First-principles data

crystal	space group	case	theory	remark	result
(11-20)-oriented ScTaC2 surface	R-3m, rhombohedral	d_slab = 7.9 Å	PET-MAD-S 1.6 (machine-learned potential)	-	E_surf 3.4 J/m²
CdZnTe2	R3m	(11-20) surface, 8.9 Å film	DFT-LDA	-	VBM depth below vacuum 5.5 eV
InAlO3	P63/mmc	(10-10) surface, 5.6 Å film	DFT (PBEsol)	-	electron affinity 4.5 eV
(110)-oriented B1 cadmium(II) oxide surface	-	d_slab = 6.6 Å	PBEsol+SOC	-	density of states N(E) averaged over approximately E_F ± 0.2 eV 0.206 states/eV per atom
VW3Ge2Si6	C2/m, monoclinic	-	DFT (PBEsol)	-	heat of formation -0.4 eV atom⁻¹
SnPb2SiGe4	Amm2, orthorhombic	neutral point defect Pb_Si, vs. pure elements, 32 atoms/cell	MACE-MPA-0 (machine-learned potential)	-	defect formation enthalpy ΔH_f 0.1 eV
B2NP	R3m	(11-20) surface, 8.6 Å film	DFT (PBEsol)	doubtful: the gap is so narrow that the bands may be crossed or inverted	calculated minimum direct band gap 0.806 eV
(100)-oriented SnSiO4 surface	Pmn2_1, orthorhombic	d_slab = 8.9 Å	DFT-LDA	-	VBM depth below vacuum 6.7 eV